Computed values

monoclinic zirconium dioxide (P21/c), point defect Ga_Zr, charge +1, spin 1, about C1 symmetry, nucleus: O with 1 Ga at 2.13 Å and 2 Zr at 2.28 to 2.36 Å, with the most spin; DD-PBE0 on HSE06 geometries (remark: a lower, rearranged state exists); isotropic ¹⁷O hyperfine coupling a: -21.9 MHz; axial ¹⁷O hyperfine coupling b (A∥ = a + 2b): -63.2 MHz; quadrupole coupling eQVzz/h of ¹⁷O: -14.1 MHz; net spin on the atom (in its Voronoi cell): 0.874 electrons
corundum (aluminum oxide), Zr_Al–C_Al center, charge -1, spin 1/2, about C1 symmetry, nucleus: O with 1 C at 1.28 Å and 3 Al at 1.90 to 2.23 Å, 1.28 Å from the atom with the most spin; r²SCAN on HSE06 geometries (remark: this charge is never the stable one; in a test radical the isotropic part was over 25% off the all-electron value); isotropic ¹⁷O hyperfine coupling a: -18.8 MHz; axial ¹⁷O hyperfine coupling b (A∥ = a + 2b): -14.7 MHz
monoclinic hafnia (P21/c), Vac_O–W_Hf center, charge +1, spin 1/2, on the O site with 4 Hf at a mean 2.20 Å, about C1 symmetry, nucleus: O with 1 W at 1.94 Å and 2 Hf at 2.13 to 2.16 Å, 1.94 Å from the atom with the most spin; r²SCAN on HSE06 geometries (remark: in a test radical the isotropic part was over 25% off the all-electron value); isotropic ¹⁷O hyperfine coupling a: -4.28 MHz; axial ¹⁷O hyperfine coupling b (A∥ = a + 2b): -7.45 MHz
HfZrO4 (Pc), Al on Hf's site next to La on Hf's site, polar orthorhombic phase, Hf and Zr in alternate (001) planes, charge -1, spin 1/2, about C1 symmetry, nucleus: O with 1 Al at 1.88 Å, 1 Zr at 2.28 Å and 1 La at 2.60 Å, with the most spin; r²SCAN on HSE06 geometries (remark: this charge is never the stable one; in a test radical the isotropic part was over 25% off the all-electron value); isotropic ¹⁷O hyperfine coupling a: -89.3 MHz; axial ¹⁷O hyperfine coupling b (A∥ = a + 2b): -91.4 MHz